Simulation summary

Zr2Cd intermetallic (I4/mmm, #139) / RPBE + Boltzmann transport with electron-phonon scattering (remark: the same calculation in r2SCAN missed its lab check on Hall coefficients for a constant mean free path) / ordinary R_H at 295 K (H ∥ a, low-field limit, negative if electron-like): 7.45 ×10⁻¹⁰ m³/C / low-field ordinary Hall coeff. (295 K, B ∥ c, n-type negative): 0.881 ×10⁻¹⁰ m³/C / direction-averaged ordinary low-field Hall coefficient R_H at 295 K (negative for electrons): 5.26 ×10⁻¹⁰ m³/C / phonon-limited Hall mobility at 295 K from direction-averaged transport coefficients: 14 cm2/V·s